When neutral interstitial Hg in Cs$_2$HgClBr$_3$ in Immm, no. 71 (relative to the pure elements, supercell of 35 atoms) is calculated with optPBE-vdW (remark: doubtful: it includes the strain energy of another functional's geometry), the E$_f$ is 0.48 eV.
We ran BLYP on a neutral Au-on-Zr antisite (11-fold site) in Zr6AuBi2 in P31m (27-atom cell, from the pure elements) (remark: doubtful: it includes the strain energy of another functional's geometry) and found that its E$_f$ is 0.87 eV.
We ran optB88-vdW on a neutral O interstitial in Cd$_5$S$_2$Se$_3$ in C2, no. 5 (relative to the pure elements, supercell of 40 atoms) (remark: doubtful: it includes the strain energy of another functional's geometry) and found that its E$_f$ is -0.11 eV.
When neutral Y on the Pt site in YRhPt$_2$ in P4/mmm, no. 123 (relative to the pure elements, supercell of 32 atoms) is calculated with HSE06 hybrid DFT (remark: doubtful: it includes the strain energy of another functional's geometry), the E$_f$ is -0.27 eV.
When a neutral Ge vacancy in Ti$_5$Ge$_3$O in P6$_3$/mcm, no. 193 (relative to the pure elements, supercell of 36 atoms) is calculated with r2SCAN meta-GGA, the E$_f$ is 3.39 eV.
We ran r2SCAN meta-GGA on a neutral Zn vacancy (next to 1 Se and 3 Te) in HgZn3SeTe3 in Amm2 (32-atom cell, from the pure elements) and found that its E$_f$ is 2.07 eV.
When a neutral Pt vacancy (next to 1 S and 5 Se) in SnPt3S3Se5 in Pm (24-atom cell, from the pure elements) is calculated with r2SCAN+D3(BJ), the E$_f$ is 3.65 eV.
We ran DFT (PBEsol) on neutral Te on the Br site in Tl$_5$Te$_2$Br in I4/mcm, no. 140 (relative to the pure elements, supercell of 32 atoms) and found that its E$_f$ is 1.31 eV.
We ran optB86b-vdW on a neutral Pb vacancy in MgPb2S2Se in I4/mmm (30-atom cell, from the pure elements) (remark: doubtful: it includes the strain energy of another functional's geometry) and found that its E$_f$ is 2.51 eV.
When a neutral Y-on-Ga antisite in Y3NiGa3Sn2 in P31m (27-atom cell, from the pure elements) is calculated with DFT (PBEsol), the E$_f$ is 0.61 eV.
We ran DFT (PBEsol) on a neutral In vacancy (site 5 of 7) in In$_7$P$_3$AsSb$_3$ in Cm, no. 8 (relative to the pure elements, supercell of 42 atoms) and found that its E$_f$ is 1.38 eV.
We ran HSE06 hybrid DFT on a neutral As interstitial in Sc3CAs in Cmcm (30-atom cell, from the pure elements) (remark: doubtful: it includes the strain energy of another functional's geometry) and found that its E$_f$ is 1.60 eV.